Calculated properties

Calculations on a Br atom (bonded to Hf; one of 4 alike) of intact adsorbed HfBr4 on β-phase Si3N4(0001) with F and NH densities of 6.0 and 6.0 per nm² (coverage = 0.67/nm2) with PBEsol ΔSCF on r2SCAN+rVV10 geometries (remark: its lab check passed, but had no case like this) yield a binding energy Eb of the bromine 3d5/2 level with respect to the vacuum level of the surface without adsorbates (calibrated to one measured line) of 74.86 eV.

With r2SCAN, we obtain for a Ta–F defect pair (Ta_Hf–F_O) in HfZrO4 (Pc) (polar orthorhombic polymorph, (001) planes occupied alternately by hafnium and zirconium, defect of net charge -2 at the oxygen position 2.13 to 2.25 Å from 2 Hf and 2.13 to 2.26 Å from 2 Zr) (remark: such values missed their lab check) an O 1s binding energy shift from the defect-free crystal in the initial-state approximation, for one atom 5.7 Å from the defect centre (lower value of 2 site types at this distance) of -0.59 eV, an O 1s BE(defective) − BE(pristine), initial state only, single atom, higher-valued of 2 kinds of site at 5.7 Å from the defect centre of -0.39 eV and an initial-state ΔBE(O 1s) vs. defect-free crystal (single atom at r = 5.9 Å from defect center) of -0.45 eV.

Calculations on an O atom (bonded to 2 Ga and 1 Zn; to 1 In, 2 Ga and 1 Zn without the defect; 2.36 Å from the defect) at an O vacancy (charge +2; the missing O was bonded to 2 Ga and 1 Zn; nearest metals Ga at 1.9 Å, Zn at 2.3 Å, Ga at 2.6 Å, Zn at 3.2 Å and Zn at 3.2 Å) in amorphous In-Ga-Zn-O (In:Ga:Zn = 1:2:1) with LAK on r2SCAN geometries (remark: such values missed their lab check; a learned potential made the glass) yield a ¹⁷O QCC (C_Q) of 4.77 MHz.

With r2SCAN on r2SCAN+rVV10 geometries, we obtain for a surface O atom (bonded to 2 Ga, and to Al of the adsorbate; level with the adsorbate-free surface's top heavy atom) beside reacted AlEt3 (split into C4H10Al (on Ga and O) and C2H5 (on Ga)) on pristine (010) facet of β-phase Ga2O3 (coverage = 0.73/nm2) (remark: the surface is metastable, as it has a lower form; other products may be lower) an initial-state Bader charge of O (no core hole) of -1.44 e and an O Bader charge (core-hole state, incl. hole charge) of -0.86 e.